First-principles data

rev-vdW-DF2 gives the reaction NbBr5* + H* → NbBr4* + HBr* on Si-terminated NbSi2(10-12) precovered with 9.8 H per nm² (1.53 nm² cell) (remark: the barrier may be too high, as the path starts above the reactants' lowest state; the saddle has no imaginary mode on a rigid slab; the layer rearranges into a higher form than its reference, and a lower one may exist) a transition-state Nb–Br bond length for the bond being broken of 2.96 angstrom, a Br-H separation at the saddle point for the nascent bond of 1.47 angstrom, a net QTAIM charge on the adsorbate in the transition state of -0.24 e and an E_ZPE(TS) − E_ZPE(IS) of -0.03 eV.